First-principles data

[PBE0-D3(BJ)//ωB97X-D3(BJ)] the gas-phase ion-pair formation e⁻ + Lu(OH)3 → Lu(OH)2⁺ + OH⁻ + e⁻ (remark: not checked against measurements): reaction threshold energy from thermochemistry at 0 K = 9.46 eV